CoTi3Cu4 (space group P4mm), +1.8% shear strain between [110] and [001]; rSCAN; computed band gap: 0.00 eV
Be4 Cd1 S3 Te2 (space group Imm2); HSE; computed band gap: 1.65 eV
Mn1 Se3 V1 (space group P2_1/m), under biaxial strain of +2.25% in the (001) plane; TM; computed band gap: 0.00 eV
As3 Ga4 In1 Sb2 (space group Imm2); GGA-PBEsol; computed band gap: 0.00 eV
C2H6Hg (space group P2_1/c), under 1.5 GPa; HSE06+D3; computed band gap: 4.99 eV
Ba2 Bi2 O7 (space group Imma); HSE; computed band gap: 1.39 eV
Ca2 Lu2 O5 (space group P4/mmm); r²SCAN; computed band gap: 2.28 eV
O6 Pb1 Si1 Ti2 (space group Fm-3m), under 8 GPa; HSE; computed band gap: 2.60 eV